CuNaPRb [P2_1/m], neutral phosphorus vacancy, 32-atom simulation cell | r2SCAN+D3(BJ)-ATM | calculated width of the largest electronic gap close to EF: 0.722 eV | calculated energy separation between the highest filled and lowest empty states: 0.000 eV